Calculated properties

Calculations on In2W3O12 in Pbcn with DFT-r2SCAN yield an electron occupation of the 2p subshell per oxygen atom of 4.9 and a VBM-referenced center of mass of the occupied O 2p partial DOS of -1.74 eV.
Calculations on Fe2VGa in Fm-3m, #225 with DFT-r2SCAN yield an electron occupation of the 3d subshell per iron atom of 6.8, an occupied Fe 3d band center relative to the Fermi level of -2.25 eV, an electron occupation of the 3d subshell per vanadium atom of 4.0, an occupied V 3d band center relative to the Fermi level of -1.92 eV, an electron occupation of the 4s subshell per gallium atom of 1.2 and an occupied Ga 4s band center relative to the Fermi level of -7.73 eV.
Calculations on Y2MgPd4Ge3 in P-4m2, #115 with DFT-r2SCAN yield an electron occupation of the 4d subshell per yttrium atom of 2.0, an occupied Y 4d band center relative to the Fermi level of -2.34 eV, an electron occupation of the 4d subshell per palladium atom of 9.3, an occupied Pd 4d band center relative to the Fermi level of -3.65 eV, an electron occupation of the 4s subshell per germanium atom of 1.4 and an occupied Ge 4s band center relative to the Fermi level of -9.11 eV.
Calculations on ErPtGe2 in Immm, #71 with DFT-r2SCAN yield an electron occupation of the 4p subshell per germanium atom of 2.8 and an occupied Ge 4p band center relative to the Fermi level of -3.88 eV.
With DFT-r2SCAN, we obtain for Ni2Pt7 in P-31m, #162 an electron occupation of the 3d subshell per nickel atom of 8.6, an occupied Ni 3d band center relative to the Fermi level of -2.68 eV, an electron occupation of the 5d subshell per platinum atom of 9.0 and an occupied Pt 5d band center relative to the Fermi level of -3.55 eV.
With DFT-r2SCAN, we obtain for Hf3Mn7Fe2 in R-3m an electron occupation of the 5d subshell per hafnium atom of 3.2, an occupied Hf 5d band center relative to the Fermi level of -2.08 eV, an electron occupation of the 3d subshell per manganese atom of 5.7, an occupied Mn 3d band center relative to the Fermi level of -2.65 eV, an electron occupation of the 3d subshell per iron atom of 6.9 and an occupied Fe 3d band center relative to the Fermi level of -2.10 eV.
With DFT-r2SCAN, we obtain for BaZrN2 in P4/nmm, #129 an electron occupation of the 5p subshell per barium atom of 5.9, a VBM-referenced center of mass of the occupied Ba 5p partial DOS of -12.26 eV, an electron occupation of the 4d subshell per zirconium atom of 2.3, a VBM-referenced center of mass of the occupied Zr 4d partial DOS of -2.59 eV, an electron occupation of the 2p subshell per nitrogen atom of 4.3 and a VBM-referenced center of mass of the occupied N 2p partial DOS of -1.73 eV.
Calculations on Ni9RuGa2 in P4/mmm, #123 with DFT-r2SCAN yield an electron occupation of the 3d subshell per nickel atom of 8.8, an occupied Ni 3d band center relative to the Fermi level of -2.20 eV, an electron occupation of the 4d subshell per ruthenium atom of 7.3, an occupied Ru 4d band center relative to the Fermi level of -3.38 eV, an electron occupation of the 4s subshell per gallium atom of 1.3 and an occupied Ga 4s band center relative to the Fermi level of -7.67 eV.
With r2SCAN+rVV10, we obtain for bismuth chloride in Pnma, #62 an electron occupation of the 6s subshell per bismuth atom of 2.0, a VBM-referenced center of mass of the occupied Bi 6s partial DOS of -8.84 eV, an electron occupation of the 6p subshell per bismuth atom of 1.8, an electron occupation of the 3p subshell per chlorine atom of 5.4 and a VBM-referenced center of mass of the occupied Cl 3p partial DOS of -1.44 eV.
With DFT-r2SCAN, we obtain for Sc4Zr2In3N3 in C2/c, #15 an electron occupation of the 5p subshell per indium atom of 2.3, an occupied In 5p band center relative to the Fermi level of -2.26 eV, an electron occupation of the 2p subshell per nitrogen atom of 4.1 and an occupied N 2p band center relative to the Fermi level of -4.43 eV.
Calculations on Rb2CdNp2Se6 in C2/m with r2SCAN+rVV10 yield an electron occupation of the 4p subshell per rubidium atom of 6.0, a VBM-referenced center of mass of the occupied Rb 4p partial DOS of -10.68 eV, an electron occupation of the 4d subshell per cadmium atom of 10, a VBM-referenced center of mass of the occupied Cd 4d partial DOS of -7.95 eV, an electron occupation of the 6d subshell per neptunium atom of 2.3 and an electron occupation of the 5f subshell per neptunium atom of 3.9.
Calculations on MnSnS3 in Pnma with r2SCAN+rVV10 yield an electron occupation of the 3d subshell per manganese atom of 5.3, an occupied Mn 3d band center relative to the Fermi level of -3.92 eV, an electron occupation of the 5s subshell per tin atom of 1.8, an occupied Sn 5s band center relative to the Fermi level of -5.66 eV, an electron occupation of the 5p subshell per tin atom of 1.8 and an electron occupation of the 3p subshell per sulfur atom of 4.6.
Calculations on RbCrP2Se5S2 in C2, #5 with r2SCAN+rVV10 yield an electron occupation of the 4p subshell per rubidium atom of 6.0, a VBM-referenced center of mass of the occupied Rb 4p partial DOS of -10.60 eV, an electron occupation of the 3d subshell per chromium atom of 4.7, a VBM-referenced center of mass of the occupied Cr 3d partial DOS of -1.85 eV, an electron occupation of the 3p subshell per phosphorus atom of 2.9 and an electron occupation of the 4p subshell per selenium atom of 4.4.
Calculations on ScZrNi2Sb2 in I-42d with DFT-r2SCAN yield an electron occupation of the 3d subshell per scandium atom of 2.0, an occupied Sc 3d band center relative to the Fermi level of -3.08 eV, an electron occupation of the 4d subshell per zirconium atom of 3.2, an occupied Zr 4d band center relative to the Fermi level of -3.38 eV, an electron occupation of the 3d subshell per nickel atom of 8.9 and an occupied Ni 3d band center relative to the Fermi level of -3.01 eV.
With r2SCAN+U, we obtain for Na2AgUCl8 in P2/m, #10 an electron occupation of the 4d subshell per silver atom of 9.8, a VBM-referenced center of mass of the occupied Ag 4d partial DOS of -1.77 eV, an electron occupation of the 6d subshell per uranium atom of 2.4, an electron occupation of the 5f subshell per uranium atom of 2.6, a VBM-referenced center of mass of the occupied U 5f partial DOS of -2.46 eV and an electron occupation of the 3p subshell per chlorine atom of 5.4.
With DFT-r2SCAN, we obtain for Rb2U3TcO12 in R-3m, #166 an electron occupation of the 4d subshell per technetium atom of 4.6, a VBM-referenced center of mass of the occupied Tc 4d partial DOS of -3.45 eV, an electron occupation of the 2p subshell per oxygen atom of 4.6 and a VBM-referenced center of mass of the occupied O 2p partial DOS of -3.34 eV.
Calculations on V4S9Br4 in P4/nmm, #129 with r2SCAN+rVV10 yield an electron occupation of the 3d subshell per vanadium atom of 3.8, a VBM-referenced center of mass of the occupied V 3d partial DOS of -1.90 eV, an electron occupation of the 3p subshell per sulfur atom of 4.2, a VBM-referenced center of mass of the occupied S 3p partial DOS of -3.68 eV, an electron occupation of the 4p subshell per bromine atom of 5.4 and a VBM-referenced center of mass of the occupied Br 4p partial DOS of -2.56 eV.
With r2SCAN+rVV10, we obtain for Y4AuTe3 in Cmmm, #65 an electron occupation of the 4d subshell per yttrium atom of 2.2, an occupied Y 4d band center relative to the Fermi level of -2.73 eV, an electron occupation of the 5d subshell per gold atom of 9.5, an occupied Au 5d band center relative to the Fermi level of -5.15 eV, an electron occupation of the 5s subshell per tellurium atom of 1.6 and an occupied Te 5s band center relative to the Fermi level of -12.44 eV.
With r2SCAN+rVV10, we obtain for C13H12AlCl3N2 in P-1, #2 an electron occupation of the 2p subshell per carbon atom of 2.8, a VBM-referenced center of mass of the occupied C 2p partial DOS of -4.41 eV, an electron occupation of the 3p subshell per chlorine atom of 5.5 and a VBM-referenced center of mass of the occupied Cl 3p partial DOS of -2.26 eV.
With DFT-r2SCAN, we obtain for LaNiPdSnSb in P4/nmm an electron occupation of the 4d subshell per palladium atom of 9.3, an occupied Pd 4d band center relative to the Fermi level of -3.54 eV, an electron occupation of the 5s subshell per tin atom of 1.4, an occupied Sn 5s band center relative to the Fermi level of -7.71 eV, an electron occupation of the 5p subshell per tin atom of 2.7 and an occupied Sn 5p band center relative to the Fermi level of -3.23 eV.
Calculations on La6AuSi2 in Immm, #71 with DFT-r2SCAN yield an electron occupation of the 3p subshell per silicon atom of 2.8 and an occupied Si 3p band center relative to the Fermi level of -2.15 eV.
Calculations on Rh4PtIn5 in P4/mmm with DFT-r2SCAN yield an electron occupation of the 5p subshell per indium atom of 2.0 and an occupied In 5p band center relative to the Fermi level of -4.33 eV.
With DFT-r2SCAN, we obtain for HfNiAs in P-6m2, #187 an electron occupation of the 4p subshell per arsenic atom of 3.8 and an occupied As 4p band center relative to the Fermi level of -4.87 eV.
With DFT-r2SCAN, we obtain for Heusler LuCu2In an electron occupation of the 5s subshell per indium atom of 1.1, an occupied In 5s band center relative to the Fermi level of -6.36 eV, an electron occupation of the 5p subshell per indium atom of 2.7 and an occupied In 5p band center relative to the Fermi level of -2.87 eV.
With DFT-r2SCAN, we obtain for Hf3Ga2Sb in Pbcm, #57 an electron occupation of the 5s subshell per antimony atom of 1.4, an occupied Sb 5s band center relative to the Fermi level of -10.80 eV, an electron occupation of the 5p subshell per antimony atom of 3.5 and an occupied Sb 5p band center relative to the Fermi level of -4.21 eV.
With DFT-r2SCAN, we obtain for AgRuF6 in F-43m an electron occupation of the 4d subshell per silver atom of 10, a VBM-referenced center of mass of the occupied Ag 4d partial DOS of -0.44 eV, an electron occupation of the 4d subshell per ruthenium atom of 5.2, a VBM-referenced center of mass of the occupied Ru 4d partial DOS of -4.64 eV, an electron occupation of the 2p subshell per fluorine atom of 5.5 and a VBM-referenced center of mass of the occupied F 2p partial DOS of -3.39 eV.
With DFT-r2SCAN, we obtain for La2Au3ZnIn4 in P-4m2 an electron occupation of the 5d subshell per lanthanum atom of 2.1, an occupied La 5d band center relative to the Fermi level of -2.07 eV, an electron occupation of the 4f subshell per lanthanum atom of 0.1, an occupied La 4f band center relative to the Fermi level of -1.50 eV, an electron occupation of the 5d subshell per gold atom of 9.6 and an occupied Au 5d band center relative to the Fermi level of -4.92 eV.
Calculations on KPbCuCl4 in P21/m, #11 with r2SCAN+rVV10 yield an electron occupation of the 3p subshell per potassium atom of 6.0, a VBM-referenced center of mass of the occupied K 3p partial DOS of -13.22 eV, an electron occupation of the 6s subshell per lead atom of 2.0, a VBM-referenced center of mass of the occupied Pb 6s partial DOS of -7.41 eV, an electron occupation of the 6p subshell per lead atom of 1.3 and an electron occupation of the 3d subshell per copper atom of 9.8.
Calculations on WFe2 in P63/mmc, #194 with DFT-r2SCAN yield an electron occupation of the 5d subshell per tungsten atom of 5.1, an occupied W 5d band center relative to the Fermi level of -2.66 eV, an electron occupation of the 3d subshell per iron atom of 6.7 and an occupied Fe 3d band center relative to the Fermi level of -2.85 eV.
Calculations on KAu2AsS4 in I222, #23 with r2SCAN+rVV10 yield an electron occupation of the 4p subshell per arsenic atom of 2.7, an electron occupation of the 3p subshell per sulfur atom of 4.6 and a VBM-referenced center of mass of the occupied S 3p partial DOS of -3.43 eV.
With DFT-r2SCAN, we obtain for Ru4InSb12 in Im-3 an electron occupation of the 4d subshell per ruthenium atom of 7.6, an occupied Ru 4d band center relative to the Fermi level of -1.70 eV, an electron occupation of the 5s subshell per indium atom of 1.8, an occupied In 5s band center relative to the Fermi level of -3.54 eV, an electron occupation of the 5p subshell per indium atom of 1.2 and an electron occupation of the 5s subshell per antimony atom of 1.7.
Calculations on BaAu6Ga2Ge2 in P-1, #2 with DFT-r2SCAN yield an electron occupation of the 4p subshell per gallium atom of 2.5, an occupied Ga 4p band center relative to the Fermi level of -4.17 eV, an electron occupation of the 4s subshell per germanium atom of 1.7, an occupied Ge 4s band center relative to the Fermi level of -8.55 eV, an electron occupation of the 4p subshell per germanium atom of 2.9 and an occupied Ge 4p band center relative to the Fermi level of -3.71 eV.